Simulation summary

We ran HSE06 on r²SCAN+rVV10 geometries on antipolar orthorhombic (Pbca) ZrO2 with Eu on 12.5% of the cation sites and compensating vacancies on 3.12% of the O sites (stress-free, one quasi-random Zr28Eu4O62 cell) (remark: not checked against measurements; a more distorted form of the stress-free polar phase is lower; 4f levels left out) and found that its shift of the highest occupied level from its position in the polar Pca2_1 phase, using anion alignment is -0.03 eV and its ΔEC relative to the polar Pca21 phase (aligned at the anions) is 0.17 eV.